Calculated properties

With r²SCAN+rVV10, we obtain for Sc2CBr2 (space group R-3m) an interlayer sliding barrier of 0.96 meV/Å^2. Calculations on CsCl-type VRu with r²SCAN+rVV10 yield a net magnetic moment μ of 0.40 μB per atom. With r²SCAN+rVV10, we obtain for nickel diselenide(100) surface (space group P-1) (treated as non-magnetic) a surface energy of 0.47 J/m2. With DFT (PBEsol), we obtain for Pt5Si2 (space group I4/mcm) (compare: mixture) a volume calculated with the PBEsol functional of 14.55 Å³ per atom and an E_f (PBEsol) of -0.613 eV atom⁻¹. Calculations on LaPdBi (space group P6_3mc) with r²SCAN+rVV10 yield a V/N of 26.0 Å³ per atom. Calculations on SrRuS2 (space group R-3m) with G₀W₀@r²SCAN yield a minimum direct band gap Eg (G0W0 on r2SCAN) of 1.60 eV and a r2SCAN-based G0W0 direct–fundamental gap difference of 0.10 eV. With r²SCAN+rVV10, we obtain for BaCaSi (space group Pnma) a net magnetic moment μ of 0.00 μB per atom. With r²SCAN+rVV10, we obtain for antimony chloride oxide(001) surface (space group P4/nmm) a semilocal electron affinity χ = E_vac − EC of 5.05 eV and a semilocal ionization energy of 7.16 eV. With r²SCAN+rVV10, we obtain for KLi2TaTe4 (space group I-42m) a D_calc of 4.90 g/cc, an energy above the lowest-energy combination of other phases of 100 meV per atom and an E_coh of 3.58 eV atom⁻¹. Calculations on La2RhGa (space group Amm2) with r2SCAN meta-GGA yield a V/N of 25.8 Å³ per atom. With PBE hop and exchange barriers with kinetic Monte Carlo, we obtain for the Pd epilayer grown at 0.001 monolayers/s on a (100)-oriented Pd substrate at 310 K a share of atoms swapped into the seed layer of 0.0 %. Calculations on LaY(110) surface (space group P4/nmm) with DFT (PBE) yield a surface energy of 0.81 J/m2. Calculations on Rh5AuGa4 (space group P4/mmm) with DFT (PBEsol) yield a net magnetic moment μ of 0.00 μB per atom. Calculations on KPt2(0001) surface (space group P6/mmm) with DFT (PBE) yield a surface energy of 0.44 J/m2. Calculations on a layer of Ga3InAs4 on −0.5%-strained GaAs, starting with the cation plane with DFT (PBEsol) yield a magnitude of the barrier strain of 2.34 %. Calculations on Sr2Ir2Al (space group C2/c) with DFT (PBE) yield a formation enthalpy of -0.47 eV atom⁻¹. Calculations on TlGaF6 (space group Pmmm) with optB86b-vdW yield a V/N of 12.0 Å³ per atom. Calculations on Ca3Al2P4 (space group C2/c) with r2SCAN meta-GGA yield a formation enthalpy of -1.19 eV atom⁻¹. Calculations on PaCoB4 (space group Cmmm) with DFT (PBE) yield a formation enthalpy of -0.59 eV atom⁻¹. With r2SCAN meta-GGA, we obtain for C54 titanium digermanide(101) surface a surface energy of 1.43 J/m2. Calculations on YNi4Cu (space group P-6m2) with r2SCAN meta-GGA yield a D_calc of 7.97 g/cc, an energy above the lowest-energy combination of other phases of 2 meV per atom, an E_coh of 4.71 eV atom⁻¹ and a N(EF) of 0.80 per eV per atom. Calculations on SmRu2Al2B (space group P4/mmm) with r2SCAN meta-GGA yield a formation enthalpy of -0.70 eV atom⁻¹. Calculations on Mn2SbO6 (space group Cm) with r²SCAN+U yield a maximum local magnetic moment of 3.39 μ_B, a net magnetization of 0.80 T and a ferromagnetic stabilization energy relative to the lowest competing magnetic order of 1.5 meV per magnetic atom. With r2SCAN meta-GGA, we obtain for cesium scandium double molybdate (space group P-3m1) an EST (electron) of 0.51 eV, a self-trapped electron level depth of 1.54 eV and a Mo-site electron polaron level below the conduction band edge of 1.54 eV.